Computed values

formula; symmetry; case; theory; remark; result
Zr2N; P-3m1; -; vdW-DF-cx; doubtful: it includes the strain energy of another functional's geometry; E_form -1.35 eV per atom
CrHf2N3; Immm; biaxially strained by -1.5% in the (001) plane; r2SCAN; -; lowest zone-center optical phonon frequency (negative if imaginary) 133.8 cm⁻¹
Sc2MgSiO6; R-3; -; PBEsol; -; "VRH shear modulus G 92.84 GPa; VRH-averaged elastic modulus E 231.2 GPa; elastic stiffness c11 334.4 GPa; elastic stiffness c12 129.2 GPa; elastic stiffness c13 53.10 GPa"
PbAlAg4Sr2Ge2; C2; -; HSE06; -; "electronic DOS in a window of about ±0.4 eV centered on the Fermi energy 0.282 states/eV per atom; ΔH_mix relative to SrAg2PbGe (Imm2) and SrAg2AlGe (Imm2) -6.374 meV/atom"
BaMg5P4; P-3m1; -; optB88-vdW; -; "mh* (harmonic average over directions) 0.294 m_0; VRH shear modulus G 33.22 GPa; VRH-averaged elastic modulus E 83.81 GPa; elastic stiffness c11 104.0 GPa; elastic stiffness c12 45.53 GPa"
Zr3HfSc; Cm; biaxially strained by +0.8% in the (001) plane; PET-OMat-S (machine-learned potential); -; lowest zone-center optical phonon frequency (negative if imaginary) 86.07 cm⁻¹
Ni5Nb; Cmmm; -; OFR2; -; electronic DOS in a window of about ±0.2 eV centered on the Fermi energy 0.875 states/eV per atom
Sn2SrCs2Se2S2; C2/m; -; DD-r²SCANH; -; calculated Eg 2.06 eV
VAlO4; Cmcm; -; HSE06; -; calculated Eg 4.75 eV
AlPtTa; F-43m; uniaxial ε_[110] = -3.6%, ε⊥ = 0; r2SCAN; -; "E_strain 24.72 meV/atom; stress along the uniaxial loading direction (positive for tension) -12.22 GPa"
ordered K1.5Rb0.5InSb; Pm; at the lattice parameters of K3RbAg2Sb2; HISS; -; calculated Eg 0.00 eV
MoHfC; P31m; -; r2SCAN; doubtful; "e-ph resistivity at 300 K (I ∥ ab) 100.0 uOhm cm; c-axis electron-phonon resistivity at 300 K 111.2 uOhm cm; λe-ph 0.447; electron mean free path (EMFP) at 300 K 2.896 nm"
CuZn4; I4/mmm; at the lattice parameters of Pt4Cu; r²SCAN+SOC; -; electronic DOS in a window of about ±0.2 eV centered on the Fermi energy 0.271 states/eV per atom
Ga3Au4; I4/mmm; at the lattice parameters of Au4Al3; PBEsol; -; calculated Eg 0.00 eV
NbW2; Cmcm; biaxially strained by +2.4% in the (100) plane; r2SCAN; without LO-TO splitting; ω_max(Γ) 241 cm⁻¹
NiFeHfSi2; I-4m2; -1.6% uniaxial strain parallel to [001]; PBEsol; -; lowest zone-center optical phonon frequency (negative if imaginary) 137.2 cm⁻¹